{"compound": "α-gallium(III) nitride", "system": "Mn_Ga-Ca_Ga pair, charge +1, spin 1, about Cs symmetry, nucleus: Ga with 4 N at 1.88 to 2.08 Å, 3.31 Å from the atom with the most spin, mean of 2 alike", "method": "HSE06 hybrid DFT", "quadrupole coupling eQVzz/h of ⁶⁹Ga [MHz]": 32.8, "field-gradient asymmetry η": 0.36, "net spin on the atom (in its Voronoi cell) [electrons]": 0.006, "net s spin on the atom (in its PAW sphere) [electrons]": 0.003, "net p spin on the atom (in its PAW sphere) [electrons]": 0.004}
{"compound": "interstitial O near the SiO2/Si0.5Ge0.5(001) interface, with the Si0.5Ge0.5 strained to Si", "system": "0.3 Å into the amorphous SiO2 from interface 1, bonded to 2 Si at charge 0, bonded to 2 Si at charge -2, Fermi level at the VBM of Si0.5Ge0.5, against O2 molecules", "method": "HISS", "remark": "one site in one model; its rebonding leaves an atom further out short of a bond; not checked against measurements", "formation energy (charge -1) [eV]": -0.32, "formation energy (charge -2) [eV]": 0.66}
{"compound": "amorphous In-Zn-O with In:Zn = 1:3", "system": "Zn atom (bonded to 4 O; 3.47 Å from the defect) at interstitial H (charge +1; as a hydroxyl; nearest metals Zn at 2.3 Å, Zn at 2.4 Å, Zn at 2.5 Å, Zn at 2.8 Å and In at 3.3 Å)", "method": "r2SCAN meta-GGA", "remark": "not checked against measurements; a learned potential made the glass; includes a lasting rearrangement of the glass; without the cell's charged background, about 0.2 eV higher per unit of positive charge; with the core hole its sign may differ", "initial-state Zn 1s binding-energy shift (relative to its element's mean in the defect-free film) [eV]": 0.34, "initial-state Zn 1s binding-energy shift (relative to the same atom without the defect) [eV]": 0.09}
{"compound": "Al-As bond breaking by H2O in the water-solvated Al(OH)2(H2O)-AsH2 cluster model of AlAs", "system": "3 further explicit waters, in pure water, hydrolysis", "method": "ωB97M-V/SMD//B3LYP-D4", "remark": "this method missed its lab check; in ωB97M-V/SMD it lies below a neighboring minimum, so is no barrier from that side; includes the metal's uptake of water; the metal may hold too few waters", "Gibbs energy of the second transition state relative to the separated reactants (H transfer, 25 °C) [kJ/mol]": 1.8}
{"compound": "Mg,Nb-codoped polar orthorhombic ZrO2 (Pca2₁) with 6.25% Mg and 12.5% Nb on the cation sites", "system": "stress-free, one quasi-random Zr26Nb4Mg2O64 cell, uniform polarization reversal with oxygen crossing the cation planes, through Pbcm", "method": "DFT (PBEsol)", "remark": "the same calculation in r2SCAN+rVV10 missed its lab check; real films switch at far lower fields", "intrinsic coercive field from the path's steepest slope (forward) [MV/cm]": 14.2, "intrinsic coercive field from the path's steepest slope (backward) [MV/cm]": 15.7}
{"compound": "alpha-aluminium oxide", "system": "Ni_i defect, charge +1, spin 1/2, about Ci symmetry, nucleus: Al with 6 O at 1.83 to 2.03 Å, 2.81 Å from the atom with the most spin, mean of 2 alike", "method": "r2SCAN on HSE06 geometries", "quadrupole coupling eQVzz/h of ²⁷Al [MHz]": 1.90, "net spin on the atom (in its Voronoi cell) [electrons]": -0.001}
{"compound": "beryllium selenide", "space_group": "F-43m, #216", "system": "in tension along [110], other stresses relaxed", "method": "r2SCAN meta-GGA", "remark": "not checked against measurements", "engineering tensile strain at the peak stress [%]": 25}
{"compound": "In-Ga-Zn oxide (amorphous, 1:3:6 metal atomic ratio)", "system": "O atom (neighbours Ga at 1.80 Å (which has 4 O), Zn at 1.90 Å (4 O), Zn at 1.97 Å (5 O); 3.32 Å from the defect) at an O vacancy holding one H (charge +1; as H on metal; the missing O was bonded to 1 Ga and 3 Zn; nearest metals Zn at 1.6 Å, Ga at 2.3 Å, Zn at 2.5 Å, Ga at 3.0 Å and Zn at 3.2 Å)", "method": "LAK ΔSCF on r2SCAN geometries", "remark": "not checked against measurements; a learned potential made the glass; without the cell's charged background, about 0.2 eV higher per unit of positive charge", "core-level O 1s binding-energy shift (relative to its element's mean in the defect-free film) [eV]": -0.04}
{"compound": "clean Y2O3(111) (bixbyite, space group Ia-3)", "system": "surface Y atom (bonded to 5 O, and to Cl of the adsorbate; 0.9 Å below the adsorbate-free surface's top heavy atom; one of 3 alike) beside reacted SiMe3Cl (split into C3H9Si (on O and Y) and Cl (on Y)), coverage 0.52 per nm²", "method": "PBEsol ΔSCF on r2SCAN+rVV10 geometries", "remark": "its lab check passed, but had no case like this; its calibration, in a metal, may not carry over; other products may be lower; less sure for a transition metal in a compound", "core-level Y 3d5/2 binding energy (from the vacuum level of the adsorbate-free surface, calibrated to one measured line) [eV]": 160.92}
{"compound": "transition state of the gas-phase abstraction Ru(cod)(CO)3 + O → Ru(cyclo[CH2CH2CHCHCH2CHCHCH])(CO)3 + OH", "system": "triplet path; cod: 1,5-cyclooctadiene", "method": "ωB97X-D3(BJ)", "magnitude of the imaginary frequency [cm-1]": 1860, "Ru-O distance (additional bond between the two reactants) [Å]": 2.04, "Ru-O Mayer bond order (additional bond between the two reactants)": 0.73, "total Hirshfeld charge on the first reactant's atoms [e]": 0.36, "net spin population on the first reactant's atoms": 1.39}
{"compound": "a-SiOₓ (x = 1.75, Si40O70 model)", "system": "one HF molecule, at one cell's lowest site, centred 2.54 Å from the nearest atom of the undisturbed glass, closest contact H to O 1.63 Å, at rest", "method": "r2SCAN+rVV10", "remark": "the glass is a bond-switching model", "harmonic wavenumber of the guest with the glass held still (highest mode) [cm-1]": 3430, "harmonic wavenumber of the guest with the glass held still (2nd highest mode) [cm-1]": 840, "harmonic wavenumber of the guest with the glass held still (3rd highest mode) [cm-1]": 630, "harmonic wavenumber of the guest with the glass held still (4th highest mode) [cm-1]": 230, "harmonic wavenumber of the guest with the glass held still (5th highest mode) [cm-1]": 130, "harmonic wavenumber of the guest with the glass held still (6th highest mode) [cm-1]": 100}
{"compound": "As2Se3 (amorphous)", "system": "one H2O molecule, at one cell's lowest site, centred 2.62 Å from the nearest atom of the undisturbed glass, closest contact H to Se 2.44 Å, at rest", "method": "r2SCAN+rVV10", "remark": "a learned potential made the glass", "harmonic wavenumber of the guest with the glass held still (highest mode) [cm-1]": 3650, "harmonic wavenumber of the guest with the glass held still (2nd highest mode) [cm-1]": 3570, "harmonic wavenumber of the guest with the glass held still (3rd highest mode) [cm-1]": 1590, "harmonic wavenumber of the guest with the glass held still (4th highest mode) [cm-1]": 470, "harmonic wavenumber of the guest with the glass held still (5th highest mode) [cm-1]": 410, "harmonic wavenumber of the guest with the glass held still (6th highest mode) [cm-1]": 320}
{"compound": "bare anatase TiO2(101)", "system": "surface O atom (bonded to 2 Ti, and to Si of the adsorbate; level with the adsorbate-free surface's top heavy atom; one of 2 alike) beside the adsorbed product of the step SiH3* → SiH2* + H* (earlier: SiH3(NiPr2) dissociates at its bond to NiPr2), coverage 0.86 per nm²", "method": "HSE06 ΔSCF on r2SCAN+rVV10 geometries", "remark": "its lab check passed, but had no case like this; the product may have lower forms", "core-level O 1s binding energy (from the vacuum level of the adsorbate-free surface, calibrated to one measured line) [eV]": 536.54, "core-level O 1s binding-energy shift (relative to the substrate's own line) [eV]": 0.89}
{"compound": "In-Ga-Zn oxide (amorphous, 2:3:1 metal atomic ratio)", "system": "Zn atom (bonded to 5 O; 3.86 Å from the defect) at an O vacancy with one H 3.9 Å away (charge -1; as H on metal; the missing O was bonded to 1 In, 2 Ga and 1 Zn; the metals nearest to the vacant site are Zn at 1.5 Å, Ga at 1.8 Å, Ga at 2.1 Å, Zn at 2.6 Å and In at 3.6 Å)", "method": "HSE06 on r2SCAN geometries", "remark": "such values missed their lab check; a learned potential made the glass; metals trap two of the electrons, and in HSE06 such forms are almost never as stable as charge +1; the sign means little, as η is near 1", "quadrupole coupling C_Q of ⁶⁷Zn [MHz]": 19.0}
{"compound": "monoclinic HfO2", "space_group": "P21/c", "system": "Mg on Hf's site next to Ta on Hf's site, charge -2, spin 1/2, about C1 symmetry, nucleus: O with 1 Ta at 2.02 Å and 2 Hf at 2.06 to 2.11 Å, 2.02 Å from the atom with the most spin", "method": "PBEsol on HSE06 geometries", "isotropic ¹⁷O hyperfine coupling a [MHz]": 2.81, "axial ¹⁷O hyperfine coupling b (A∥ = a + 2b) [MHz]": -2.74, "quadrupole coupling eQVzz/h of ¹⁷O [MHz]": -1.44, "net spin on the atom (in its Voronoi cell) [electrons]": 0.036}
{"compound": "a-ZrO2/a-Al2O3 stack", "system": "Zr atom (bonded to 6 O at 1.98 to 2.79 Å; 2.3 Å from the defect's centre; 1.7 Å into the amorphous ZrO2 from the interface) at an O vacancy (charge +2; 1.8 Å into the amorphous ZrO2 from the interface) in a stack", "method": "HSE06 ΔSCF", "remark": "atoms' shifts narrowly missed their lab check; one small model of the interface; includes a wider rearrangement of the stack", "core-level Zr 3d binding-energy shift (relative to the mean line inside the amorphous ZrO2 without the defect) [eV]": 0.72}
{"compound": "amorphous In-Ga-Zn oxide (In:Ga:Zn = 5:1:6)", "system": "O atom (of a hydroxyl; neighbours Zn at 1.94 Å (which has 4 O), Zn at 1.95 Å (3 O); H at 0.976 Å; 0.98 Å from the defect) at interstitial H (charge -1; as a hydroxyl; nearest metals Zn at 2.5 Å, Zn at 2.6 Å, Ga at 2.6 Å, Zn at 2.7 Å and Zn at 3.0 Å)", "method": "LAK on r2SCAN geometries", "remark": "such values missed their lab check; a learned potential made the glass; it may ionize in a larger cell; metals trap two of the electrons, and in HSE06 such forms are almost never as stable as charge +1; includes a lasting rearrangement of the glass", "quadrupole coupling C_Q of ¹⁷O [MHz]": -5.64, "field-gradient asymmetry η": 0.66}
{"compound": "β-Si3N4(0001) (NH2: 6.0 nm⁻², NH: 6.0 nm⁻²)", "system": "band of the scissor of NH2 bonded to Hf and Si (3 modes per cell) at the reacting site after the step N-H* + HfCl4 → N-HfCl3* + HCl, 1.5 nm² cell", "method": "DFT (PBEsol)", "remark": "such values missed their lab check in r2SCAN+rVV10; the product may have lower forms", "harmonic wavenumber (intensity-weighted mean) [cm-1]": 1490}
{"compound": "V_O + 2 F near the a-ZrO2/a-SiO2 interface", "system": "0.3 Å into the amorphous ZrO2 from interface 1", "method": "HSE06 hybrid DFT", "remark": "one site in one model; not checked against measurements", "binding energy (positive if bound) relative to 2 separate atoms of interstitial F 4.9 Å into the amorphous SiO2 (Fermi level at the CBM of amorphous ZrO2) [eV]": 1.98}
{"compound": "clean Ir(111) single-crystal surface", "system": "ordered monolayer of the amine C6H7N (R-NH2 → RNH2*, R = phenyl), 4.49 molecules per nm², 2 per cell", "method": "optB88-vdW on rev-vdW-DF2 geometries", "remark": "not checked against measurements; a thicker slab probably binds a little more strongly; not every molecule is bonded to the surface", "reaction energy per molecule (from the uncoated surface and the gas, negative if favourable) [eV]": -1.29}
{"compound": "O-deficient site (V_O) with 2 H added, close to the monoclinic HfO2(001)/a-SiO2 interface", "system": "0.2 Å into the monoclinic HfO2 from interface 1", "method": "TASK", "remark": "one site in one model; the passivant doesn't stay bonded at the defect; the defect moves or rebonds away from this site; a nearby site is lower; a lower state of another sort isn't counted; includes a wider rearrangement of the stack; the same calculation in HSE06 missed its lab check", "transition level above valence band of monoclinic HfO2 (+4/+2) [eV]": 2.98}
{"compound": "AlH(CH3)2* → AlH(CH3)* + CH3* on the (110) face of CoAl, Al/Co-terminated, with 3.3 CH2CHCH2 nm⁻² preadsorbed", "system": "0.91 nm² cell", "method": "optB88-vdW//rev-vdW-DF2", "remark": "this method puts whole depositions too far uphill", "reaction energy (each species adsorbed separately) [eV]": -0.62}
{"compound": "the reaction PH* → H* + P* on Al/Cu-terminated θ-CuAl2(101)", "method": "optB88-vdW//rev-vdW-DF2", "remark": "the same calculation in rev-vdW-DF2 missed its lab check", "activation barrier from the adsorbed reactant [eV]": 0.57}
{"compound": "amorphous Ga-Zn-O with Ga:Zn = 2:1", "system": "O atom (bonded to 2 Ga and 1 Zn; 3.14 Å from the defect) at an O vacancy holding one H (charge -1; as H on metal; the missing O was bonded to 3 Ga; nearest metals Ga at 1.5 Å, Ga at 1.7 Å, Ga at 2.1 Å, Zn at 3.6 Å and Ga at 3.6 Å)", "method": "r2SCAN meta-GGA", "remark": "such values missed their lab check; a learned potential made the glass; metals trap two of the electrons", "quadrupole coupling C_Q of ¹⁷O [MHz]": 4.84, "field-gradient asymmetry η": 0.80}
{"compound": "Re at an Mo site in a-MoN", "system": "mean over sites", "method": "PBEsol on r2SCAN geometries", "remark": "not checked against measurements; a learned potential made the glass", "substitution energy (against bulk Re and bulk Mo) [eV]": 1.03}
{"compound": "regular O atom (as a self-trapping site) near the interface of SiO2 on Si3N4", "system": "2.5 Å into the amorphous SiO2 from interface 1, at a site bonded to 2 Si, Fermi level at the VBM of amorphous Si3N4", "method": "HISS", "remark": "one site in one model; not checked against measurements", "formation energy from the neutral site as built (charge 0) [eV]": 0.00}
{"compound": "gaseous IrCp(CO)(NCMe)⁺", "system": "doublet, rearranged, cation of: (acetonitrile)(carbonyl)(cyclopentadienyl)iridium", "method": "ωB97X-D3(BJ)", "zero-point energy [eV]": 3.857}
{"compound": "zinc-blende indium(III) phosphide", "space_group": "F-43m, #216", "system": "O_P-N_P pair, charge 0, spin 1/2, about Cs symmetry, nucleus: In with 4 P at 2.56 Å, 4.25 Å from the atom with the most spin, mean of 2 alike", "method": "HSE06 hybrid DFT", "remark": "the isotropic part lacks core polarization", "isotropic ¹¹⁵In hyperfine coupling a [MHz]": 107, "axial ¹¹⁵In hyperfine coupling b (A∥ = a + 2b) [MHz]": 5.68}
{"compound": "short-circuited TiN(111)/Pca2_1-Hf0.5Zr0.5O2(001)/TiN(111) heterostructure with each electrode terminated by its Ti plane", "system": "8 cation planes thick, ordered alloy, rock-salt TiN strained to fit the film, abrupt single-domain model, polarization counted from cubic fluorite, with Mo in place of the metal of the electrode's first plane at its top interface", "method": "PBEsol with a finer k-mesh on r2SCAN+rVV10 geometries", "remark": "not checked against measurements", "energy difference between the polarities (polarized up minus down) [J/m²]": -1.06}
{"compound": "Mg3CdTe4 (magnesium cadmium telluride)", "space_group": "P-43m, #215", "system": "Pb_Mg defect, an ordered alloy", "method": "DD-RSH-CAM", "distance from the Pb atom to its nearest neighbour, Te (charge +2) [Å]": 2.84, "displacement of the Pb atom from the lattice site (charge +2) [Å]": 0.01, "distance from the Pb atom to its nearest neighbour, Te (charge 0) [Å]": 3.10, "displacement of the Pb atom from the lattice site (charge 0) [Å]": 0.02}
{"compound": "CH3Br adsorbate on the Si-terminated (021) surface of ZrSi2 (axis setting c < a < b)", "method": "RPBE//rev-vdW-DF2", "remark": "the same calculation in rev-vdW-DF2 missed its lab check", "adsorption energy (negative if bound) [eV]": 0.00, "formation energy (against CH4(g), HBr(g) and H2(g)) [eV]": 0.84}
{"compound": "amorphous In-Ga-O with In:Ga = 1:1", "system": "H atom (neighbours Ga at 1.59 Å (which has 4 O), In at 2.01 Å (5 O); nearest O at 2.37 and 2.54 Å) at an O vacancy with one H 3.2 Å away (charge -1; as H on metal; the missing O was bonded to 3 In and 1 Ga; the metals nearest to the vacant site are Ga at 1.7 Å, In at 1.8 Å, In at 2.5 Å, Ga at 3.6 Å and Ga at 3.7 Å)", "method": "LAK on r2SCAN geometries", "remark": "such values missed their lab check, which had only other elements; a learned potential made the glass; metals trap two of the electrons, and in HSE06 such forms are almost never as stable as charge +1", "quadrupole coupling C_Q of ²H [MHz]": 0.078, "field-gradient asymmetry η": 0.14}